We ran r2SCAN meta-GGA on an In atom (neighbours O at 2.04, 2.07, 2.11 and 2.11 Å; nearest metal Zn at 3.16 Å; 3.92 Å from the defect) at an O vacancy (charge +2; the missing O was bonded to 3 Ga; nearest metals Ga at 1.7 Å, Ga at 2.1 Å, Ga at 2.7 Å, Ga at 2.7 Å and In at 3.3 Å) in amorphous InGaZnO4 (cooled at 3 K/ps) (remark: not checked against measurements; a learned potential made the glass; includes a lasting rearrangement of the glass; without the cell's charged background, about 0.2 eV higher per unit of positive charge; with the core hole its sign may differ) and found that its initial-state contribution to the In 1s binding energy shift from the average over In atoms in the defect-free film is 0.32 eV and its In 1s binding energy shift in the initial-state approximation, relative to the same atom without the defect is -0.35 eV.